Computed values

We ran TASK on r²SCAN geometries on GaSb (F-43m) with Si on 3.12% of the Ga sites (5.5×10²⁰ cm⁻³) (periodic array of neutral dopants, at the undoped r2SCAN+rVV10 lattice, no spin-orbit coupling) (remark: the same calculation in HSE06 missed its lab check) and found that its calculated band-gap change ΔEg for jellium electron doping of the pure host to the same carrier concentration is -0.003 eV. We ran LAK on r²SCAN geometries on Se-substituted BP (F-43m, P-site dopant fraction 6.25%, dopant concentration 2.7×10²¹ cm⁻³) (periodic dopants in charge state q = 0, undoped lattice parameters from r2SCAN, w/o SOC) (remark: the same calculation in HSE06 missed its lab check) and found that its calculated band-gap change ΔEg for jellium electron doping of the pure host to the same carrier concentration is -0.022 eV, its optical effective mass for the same electron doping modelled by a uniform neutralising background instead of dopants is 0.451 m₀ and its unscreened ωp of the jellium-compensated pristine host at equal electron concentration is 2.86 eV. We ran LAK on r²SCAN geometries on β-phase Ga2O3 (C2/m) doped on Ga sites to Ta/(Ta + Ga) = 2.5 at.% (9.5×10²⁰ Ta atoms/cm³) (periodic neutral impurity centers of C1h symmetry, 6 O in the first coordination shell, pristine r2SCAN lattice vectors, non-SOC calculation) (remark: the same calculation in HSE06 missed its lab check) and found that its calculated band-gap change ΔEg for jellium electron doping of the pure host to the same carrier concentration is -0.005 eV, its absorption-edge upshift ΔE (undoped host + jellium, same electron concentration n) is 1.024 eV, its optical effective mass for the same electron doping modelled by a uniform neutralising background instead of dopants is 0.427 m₀ and its unscreened ωp of the jellium-compensated pristine host at equal electron concentration is 1.75 eV. When AlSb (F-43m) with Mg on 1.56% of the Al sites (2.7×10²⁰ cm⁻³) (periodic array of neutral dopants, at the undoped r2SCAN+rVV10 lattice, no spin-orbit coupling) is calculated with TASK on r²SCAN geometries (remark: the same calculation in HSE06 missed its lab check), the calculated carrier-induced bandgap shift at matched hole density (undoped host, uniform neutralising background) is 0.010 eV, the hole optical effective mass (undoped host, same hole concentration, jellium background) is 0.395 m₀ and the unscreened ħω_p (undoped host, same hole concentration in jellium) is 0.967 eV. When Ta-doped InGaZnO4 (R3m, 4% of Ga sites, 4.9×10²⁰ cm⁻³) (crystal with separate Ga and Zn layers, neutral dopants in a periodic supercell, undoped r2SCAN lattice parameters, without SOC) is calculated with r²SCAN (remark: the same calculation in HSE06 missed its lab check), the calculated band-gap change ΔEg for jellium electron doping of the pure host to the same carrier concentration is -0.002 eV, the absorption-edge upshift ΔE (undoped host + jellium, same electron concentration n) is 1.145 eV, the optical effective mass for the same electron doping modelled by a uniform neutralising background instead of dopants is 0.413 m₀ and the unscreened ωp of the jellium-compensated pristine host at equal electron concentration is 1.81 eV. We ran HSE06 on r²SCAN geometries on Zn-substituted BAs (F-43m, B-site dopant fraction 3.12%, dopant concentration 1.1×10²¹ cm⁻³) (periodic dopants in charge state q = 0, undoped lattice parameters from r2SCAN, w/o SOC) (remark: this method missed its lab check) and found that its calculated carrier-induced bandgap shift at matched hole density (undoped host, uniform neutralising background) is -0.014 eV, its hole optical effective mass (undoped host, same hole concentration, jellium background) is 0.350 m₀ and its unscreened ħω_p (undoped host, same hole concentration in jellium) is 2.12 eV. When heavily Sb-doped diamond (Fd-3m, doping concentration 1.4 × 10²¹ cm⁻³, 0.781% of C lattice sites) (periodic dopants in charge state q = 0, undoped lattice parameters from r2SCAN, w/o SOC) is calculated with r²SCAN (remark: the same calculation in HSE06 missed its lab check), the calculated band-gap change ΔEg for jellium electron doping of the pure host to the same carrier concentration is -0.007 eV, the optical effective mass for the same electron doping modelled by a uniform neutralising background instead of dopants is 0.410 m₀ and the unscreened ωp of the jellium-compensated pristine host at equal electron concentration is 2.16 eV. When Hg-substituted InP (F-43m, In-site dopant fraction 6.25%, dopant concentration 1.2×10²¹ cm⁻³) (periodic impurity array (q = 0), undoped r2SCAN+rVV10 latt. params., w/o SOC) is calculated with LAK on r²SCAN geometries (remark: the same calculation in HSE06 missed its lab check), the calculated carrier-induced bandgap shift at matched hole density (undoped host, uniform neutralising background) is 0.018 eV, the blue shift of the absorption edge of the undoped host at the same hole concentration in jellium is 0.477 eV, the hole optical effective mass (undoped host, same hole concentration, jellium background) is 0.581 m₀ and the unscreened ħω_p (undoped host, same hole concentration in jellium) is 1.71 eV.